Calculated properties

Task: estimate the LDA + Landauer transport result for Co at the (112̄4)[11̄00] symmetric tilt grain boundary in hcp Ru (on Ru sites, solute coverage 1.55 atoms/nm²) (remark: the same calculation in r2SCAN missed its lab check on pure metals' clean boundaries; what a magnetic solute adds depends strongly on the functional; the functionals differ on the solute's moment; may not be converged; its magnetic state is unsure).
Answer: increase in resistance-area product over the clean boundary -0.011 fΩ m², area-normalized resistance 0.724 fΩ m², average electron reflection coefficient 56.0 % and conductance per area from the Landauer formula 0.7744 ×10¹⁵ S/m²

Task: estimate the PBEsol + Landauer transport result for Al at the (310)[001] Σ5 STGB of bcc Mo (on Mo sites, solute coverage 6.37 atoms/nm²) (remark: the same calculation in r2SCAN missed its lab check on pure metals' clean boundaries; the solute changed the boundary's structure; may not be converged).
Answer: increase in resistance-area product over the clean boundary 0.887 fΩ m², area-normalized resistance 1.53 fΩ m², average electron reflection coefficient 65.9 % and conductance per area from the Landauer formula 0.4319 ×10¹⁵ S/m²

Task: estimate the PBEsol + Landauer transport result for hydrogen at the symmetric [11̄0] tilt boundary Σ3 (112) of fcc copper (interstitial, 6.39 solute atoms/nm²) (remark: the same calculation in r2SCAN missed its lab check on pure metals' clean boundaries; the solute changed the boundary's structure; may not be converged).
Answer: increase in resistance-area product over the clean boundary 0.158 fΩ m², area-normalized resistance 0.262 fΩ m², average electron reflection coefficient 22.8 % and conductance per area from the Landauer formula 0.8714 ×10¹⁵ S/m²